## Si2N2O, nitrogen recoil atom, sinoite lattice with c < b < a, 3-fold Si-coordinated site, cell size 200 atoms, temperature 0 K, [-0.17 1 -0.64] knock-on, 54° off the vector to a bonded neighbour, Si atom 1.0 Å ahead with a lateral offset of 1.4 Å, one simulation with 17.2 eV transferred to the struck atom
r²SCAN molecular dynamics results
O–Si distance of closest approach in the simulation cell: 1.54 Å
Si–Si distance of closest approach in the simulation cell: 2.46 Å